Calculated properties

interstitial O near the SiO₂/Si(111) interface, distance to interface 2 = 5.6 Å, in a-SiO₂, CN(Si) = 2 at q = 0, CN(Si) = 2 at q = -2 by HSE06 (remark: one site in one model; shallow levels aren't counted; the defect moves or rebonds away from this site; its depth differs with its charge) => stable charge with the Fermi level at the VBM of Si 0.00 e, stable charge with the Fermi level at the CBM of Si -2 e
vacancy on the Si site with added H near the Si₃N₄/Si(001) interface, 3.8 angstroms inside the silicon from interface 1 by r2SCAN (remark: one site in one model; shallow levels aren't counted; the passivant doesn't stay bonded at the defect; includes a wider rearrangement of the stack; a broken-symmetry spin state) => stable charge with the Fermi level at the VBM of Si 1 e, stable charge with the Fermi level at the CBM of Si -1 e